With r2SCAN+rVV10 shifted to the HSE06 gap, we obtain for BaTeCl6 (C2/m) a lowest photon energy with direct absorption coefficient α_dir ≥ 1 μm⁻¹ of 2.81 eV, a computed absorption onset relative to the band gap of 0.13 eV, a lowest photon energy with direct absorption coefficient α_dir ≥ 10 μm⁻¹ of 2.97 eV, a direct absorption coefficient at 589 nm of 0.00 per μm and an ideal solar cell efficiency η (thickness L = 0.5 μm, direct absorption) of 6.6 %.
Calculations on C7H7NO3 (P-1) with r2SCAN+rVV10 shifted to the HSE06 gap yield a refractive index in the long-wavelength limit of 1.86, an optical permittivity ε_opt of 3.47, a 589 nm refractive index of 1.96, a birefringence Δn at long wavelengths of 0.584, a birefringence at 589 nm of 0.746 and a constringence of 9.7.
With DFT-r2SCAN, we obtain for Pd8Sn2Bi (Immm) an optical reflectivity R at 450 nm of 53 %, an optical reflectivity R at 550 nm of 61 %, an optical reflectivity R at 633 nm of 63 % and an optical reflectivity R at 650 nm of 63 %.
Calculations on Zr8C3O2 (C2/m) with DFT-r2SCAN yield a K0 of 170 GPa.